ScGeSe2I in I-4m2, no. 119 by PBEsol -> electron band mass 0.21 m_0
ordered Ge0.2Si0.8C in P3m1, no. 156, +1% biaxial strain in the (0001) plane by PBEsol -> electron band mass 0.34 m_0
ordered ZnSn0.5Ge0.5N2 in Pc, no. 7, -1.5% biaxial strain in the (010) plane, other dimensions held by PBE -> electron band mass 0.11 m_0
NaH6SeO6F in R3 by PBEsol -> electron band mass 0.85 m_0